monoclinic Au2Pt3Ag (C2, no. 5) / PBEsol / cell volume per atom: 16 Å3/atom
monoclinic Bi2In2Ni3 (C2/m, no. 12), (001) face, d_slab = 10.5 Å / r²SCAN+SOC / work function Φ: 3.9 eV
orthorhombic PbAu2P2 (Cmcm, no. 63), Al_Pb center, 25% Al substitution / PBE / N(E) within ~0.4 eV of EF: 0.337 states/eV per atom
cubic W3Ag (Fm-3m, no. 225) / r2SCAN (remark: doubtful: it includes the strain energy of another functional's geometry) / heat of formation: 0.7 eV per atom
orthorhombic TaScLi2 (Pmm2, no. 25) / LDA / N(E) within ~0.4 eV of EF: 0.779 states/eV per atom / G_Hill: 15.95 GPa / polycrystalline Young's modulus (Hill): 43.94 GPa
rhombohedral HfZnSb2 (R3m, no. 160), (11-20) face, d_slab = 4.5 Å / PBE / surface energy σ: 0.2 J m-2
tantalum(IV) selenide, free-standing 2D crystal / r2SCAN / unit cell dimension a: 3.514 Å / distance between the outermost atomic planes: 3.248 Å
monoclinic GaInPAs (Cm, no. 8) / PBEsol / unit cell dimension a: 13.51 Å / unit-cell parameter b: 4.064 Å / cell length c: 11.55 Å / lattice parameter β (conventional cell): 115.3 deg
trigonal ordered AlAs0.5P0.5 (P3m1, no. 156), (11-20) face, d_slab = 3.9 Å / PBE / ionization energy: 6.0 eV
InGa4P5 (Imm2), (100) surface, 5.9 Å film / HSE06@PBE / ionization energy: 5.8 eV
tetragonal hafnium(IV) oxide, (100) face, d_slab = 7.2 Å / HSE06@PBE / EA: 1.6 eV [observed: HfO2 (phase not stated): electron affinity = 2.5 eV]
monoclinic Co3Pd2 (C2/m, no. 12) / PBEsol / unit cell dimension a: 4.523 Å / unit-cell parameter b: 2.608 Å / cell length c: 10.54 Å / crystallographic density Dx: 10.52 g/cm^3 / average nearest-neighbor distance ⟨dNN⟩: 2.518 Å / average distance from Pd to its 12 nearest neighbors: 2.614 Å
cubic NbPbO3 (Pm-3m, no. 221), Ga_Pb center, sublattice concentration 1/8 / SevenNet-l3i5 (machine-learned potential) / substitutional energy: 0.0 eV
monoclinic GeHf2N4 (P21/m, no. 11) / LAK / CBM effective mass: 0.47 mₑ
cubic Ta4GaSe8 (F-43m, no. 216), V_Se^0 center (3-fold site), 26-atom simulation cell, with respect to the elemental phases / PBEsol / E_f: 3.4 eV
tetragonal FeMnV2 (P4/mmm, no. 123) / r2SCAN (remark: doubtful) / heat of formation: -0.2 eV per atom